First-principles data

- TaSi₂ (tantalum silicide) (P6₂22), Ni_Ta, rich limits set by the pure elements or spontaneous vacancies, ignoring other compounds: RPBE on r2SCAN geometries (remark: not checked against measurements) solution energy of Ni under Ta-rich conditions, relative to bulk Ni 2.08 eV, solution energy of Ni under Si-rich conditions, relative to bulk Ni 0.74 eV
- TiSi (titanium silicide) (Pnma), Nᵢ, most stable site, N next to 4 Ti and 2 Si, N taken from NH3 with release of H2: r2SCAN meta-GGA (remark: not checked against measurements) solution energy without ZPE correction 1.54 eV, E_sol (with ZPE) 1.10 eV
- NiSi (nickel silicide) (Pnma), Mn_Si, rich limits set by the pure elements or spontaneous vacancies, ignoring other compounds: r2SCAN meta-GGA (remark: not checked against measurements) solution energy of Mn under Ni-rich conditions, relative to bulk Mn -0.15 eV, solution energy of Mn under Si-rich conditions, relative to bulk Mn 0.80 eV
- Fe (Im3̄m), Cᵢ, ferromagnetic, most stable site, C next to 6 Fe, C taken from diamond: PBEsol on rescaled RPBE geometries (remark: the same calculation in RPBE missed its lab check on heats of solution) solution energy without ZPE correction 0.82 eV
- ZrN (zirconium nitride) (Fm3̄m), Mn_Zr: PBEsol on r2SCAN geometries (remark: not checked against measurements) E_sol(Mn), μ_Mn = E_bulk(Mn), μ_Zr = E_bulk(Zr) 3.68 eV
- IrAl (Pm-3m), interstitial F, most stable site, F next to 2 Al and 2 Ir, F taken from F2 gas: PBEsol on rescaled r2SCAN geometries (remark: not checked against measurements; the real crystal is probably full of vacancies, unlike this ideal one) solution energy without ZPE correction 1.98 eV, solution energy including r2SCAN zero-point energy 2.02 eV
- CoSi₂ (cobalt silicide) (Fm3̄m), Ag_Si, rich limits set by the pure elements or spontaneous vacancies, ignoring other compounds: RPBE on r2SCAN geometries (remark: not checked against measurements) solution energy of Ag under Co-rich conditions, relative to bulk Ag 1.88 eV, solution energy of Ag under Si-rich conditions, relative to bulk Ag 2.50 eV
- Ti₂N (titanium nitride) (P4₂/mnm), one F atom captured by the N monovacancy, F next to 6 Ti, including the vacancy's formation, F taken from F2 gas, removed N referred to the pure element: PBEsol on rescaled r2SCAN geometries (remark: not checked against measurements) solution energy without ZPE correction 1.25 eV, solution energy including r2SCAN zero-point energy 1.28 eV